Computed values

1. amorphous MoO3 with 4.1 OH per nm² (a model of molybdenum's native oxide), carrying the product of O-H* + MoO2Cl2 → O-MoO2Cl* + HCl, H2 adsorbed, cell footprint 1.46 nm²: transition-state theory on HSE06-D3(BJ)//r2SCAN+rVV10 (remark: not checked against measurements; one patch of a glass that a learned potential made; the precursor's own reaction is doubtful) log10 of the rate constant of molecular desorption in s⁻¹ (150 °C) 12.2, log10 of the rate constant of molecular desorption in s⁻¹ (250 °C) 12.1, log10 of the rate constant of molecular desorption in s⁻¹ (350 °C) 12.0, log10 of the rate constant of molecular desorption in s⁻¹ (450 °C) 11.9
2. amorphous HfO₂ with 6.7×10¹⁴ OH/cm², tricarbonyl(trimethylenemethane)ruthenium adsorbed on a full inhibitor layer of bis(dimethylamino)dimethylsilane (bound by SiMe2(NMe2)2 + H* → SiC4H12N* + C2H7N; 1.7 per nm²), cell footprint 1.19 nm²: transition-state theory on ωB97M-V//r2SCAN+rVV10 (remark: not checked against measurements; one patch of a glass that a learned potential made; with estimated vibrations) log10 of the rate constant of molecular desorption in s⁻¹ (150 °C) 11.3, log10 of the rate constant of molecular desorption in s⁻¹ (250 °C) 12.5
3. amorphous SiO₂ with 4.1×10¹⁴ OH/cm², bis(tert-butylimido)bis(dimethylamido)molybdenum adsorbed on a full inhibitor layer of (dimethylamino)trimethylsilane (bound by SiMe3(NMe2) + H* → SiC3H9* + C2H7N; 2.8 per nm²), cell footprint 1.45 nm²: transition-state theory on HSE06-D3(BJ)//r2SCAN+rVV10 (remark: not checked against measurements; one patch of a glass that a learned potential made; the slab has a lower form; with estimated vibrations) log10 of the rate constant of molecular desorption in s⁻¹ (150 °C) 12.3
4. amorphous Al2O3 with 7.2 OH per nm², H2 adsorbed on a full inhibitor layer of acetylacetone (enol) (bound by Hacac + OH* → C5H7O2* + H2O; 3.6 per nm²), 1.11 nm² cell: transition-state theory on ωB97M-V//r2SCAN+rVV10 (remark: r2SCAN+rVV10 missed its lab check on layers' densities and losses; one patch of a glass that a learned potential made; the slab has a lower form) log10 of the rate constant of molecular desorption in s⁻¹ (150 °C) 12.8, log10 of the rate constant of molecular desorption in s⁻¹ (250 °C) 13.0, log10 of the rate constant of molecular desorption in s⁻¹ (350 °C) 13.0, log10 of the rate constant of molecular desorption in s⁻¹ (450 °C) 13.1